First-principles data

With r²SCAN, we obtain for MgZn3O2S2 (Pmm2, no. 25) an effective mass of electrons of 0.33 mₑ. Calculations on CdHgZnTe3 (P3m1) with PET-MAD-S 1.6 (machine-learned potential) yield an average volume per atom of 33.0 Å^3/atom. Calculations on WMoIrCu (Pmmm, no. 47) with HSE yield a calculated energy gap of 0.00 eV. Calculations on Mg2Zn3SSe4 (R3m) (-0.8% biaxial strain in the (10-10) plane) with GGA-PBEsol yield a lowest optical-branch frequency at the BZ center (negative for an imaginary mode) of 32.49 cm⁻¹. Calculations on LiMoOsIn (F-43m, no. 216) with HSE yield a density of states within about 0.2 eV of the Fermi energy of 0.031 states/eV per atom, a G_H of 50.01 GPa, an E_Hill of 138.1 GPa, a C11 of 265.2 GPa, a C12 of 156.6 GPa and a C44 of 47.32 GPa. With HSE, we obtain for CdHg3Se3Te (Cm, no. 8) an average volume per atom of 30.8 Å^3/atom. With HSE, we obtain for ordered Cd0.5Zn0.5S (Cm, no. 8) a calculated energy gap of 2.53 eV. With GGA-PBEsol, we obtain for LaCoAl6 (P4/mmm, no. 123) a lowest optical-branch frequency at the BZ center (negative for an imaginary mode) of 86.53 cm⁻¹, an ab-plane electron-phonon resistivity at 300 K of 16.10 micro-ohm cm, a c-axis ρ_e-ph at 300 K of 28.70 micro-ohm cm, an EPC constant λ of 0.301 and an electron mean free path at 300 K of 9.290 nm. Calculations on ordered Ti2Si0.5Sn0.5 (C2/m, no. 12) with PET-OMAD-S (machine-learned potential) (remark: without LO-TO splitting) yield a maximum zone-center phonon frequency (no LO-TO splitting) of 312 cm⁻¹. Calculations on Ca2GaNbO6 (I4/m) with mBJ yield a calculated energy gap of 4.56 eV. With r2SCAN+D4, we obtain for InAl3P3As (Pmm2) (at 4.5 GPa) a calculated smallest valence-to-conduction band gap at the same k-point of 1.791 eV. With r2SCAN+SOC, we obtain for CaYPt2Cd (C2) (remark: doubtful: it includes the strain energy of another functional's geometry) a Ca2Pt2Cd–Y2Pt2Cd mixing energy (Immm endmembers as reference) of -0.543 meV per atom. Calculations on CoAlCu (I4mm, no. 107) with MACE-MPA-0 (machine-learned potential) (remark: without LO-TO splitting) yield a maximum zone-center phonon frequency (no LO-TO splitting) of 284 cm⁻¹. With PET-OMat-S (machine-learned potential), we obtain for B3P2Sb (P3m1, no. 156) an average lattice thermal conductivity at 300 K of 113.3 W/m-K, a lattice thermal conductivity perpendicular to the c axis at 300 K of 140.2 W/m-K, a κ_L,c(300 K) of 59.56 W/m-K and an average lattice thermal conductivity of the isotopically pure crystal at 300 K of 127.4 W/m-K. Calculations on KMgAgTe2 (I-4m2, no. 119) with r²SCAN (remark: without LO-TO splitting) yield a maximum zone-center phonon frequency (no LO-TO splitting) of 254 cm⁻¹. With LDA+U, we obtain for NaFe2IO6 (R3, no. 146) a largest local spin magnetic moment μ_spin of 4.093 μB. Calculations on RaPtBr6 (R-3m, no. 166) with HSE yield a calculated energy gap of 2.05 eV. Calculations on In2Al3As3P2 (R3m, no. 160) ((0001)-plane biaxial strain: -1%) with r²SCAN yield an energy relative to the unstrained structure of 2.439 meV per atom and a mean in-plane normal stress in the tension-positive convention of -1.651 GPa. With GGA-PBEsol, we obtain for Sc6AlGaSi4 (C2/m, no. 12) (remark: without LO-TO splitting) a maximum zone-center phonon frequency (no LO-TO splitting) of 394 cm⁻¹. With MACE-MPA-0 (machine-learned potential), we obtain for Ga3AlP3Sb (Amm2, no. 38) (remark: without LO-TO splitting) a maximum zone-center phonon frequency (no LO-TO splitting) of 385 cm⁻¹. Calculations on WNi6Sn (P4/mmm) with r²SCAN (remark: without LO-TO splitting) yield a maximum zone-center phonon frequency (no LO-TO splitting) of 265 cm⁻¹. Calculations on Co8B3C (P422) with DFT-LDA yield a calculated energy gap of 0.00 eV. With HSE, we obtain for CaRhNiSi2 (I-4m2, no. 119) (+1.2% axial strain in the [110] direction) a density of states within about 0.2 eV of the Fermi energy of 0.446 states/eV per atom, an energy relative to the unstrained structure of 0.881 meV per atom and a uniaxial stress σ (positive in tension) of 1.313 GPa. Calculations on GaP with PET-OMAD-S (machine-learned potential) yield a ΔH_f of -0.40 eV/atom. Experiment gives it a formation enthalpy of -24.4 kcal/mol (sphalerite, 298 K, dissociation pressure).